DFT results

* Cu₂O (space group Pn-3m), sodium-magnesium pair (NaCu–MgCu): HSE06 (remark: the host may rearrange around Mg_Cu–Na_Cu(-1)) trap level E_t − E_v (+/-) 1.63 eV, trap depth E_c − E_t (+/-) 0.40 eV
* Cu2InAlS4 (space group I-4), Mg on In's site: r2SCAN with HSE06 band edges trap level E_t − E_v (0/-) 0.14 eV, trap depth E_c − E_t (0/-) 1.92 eV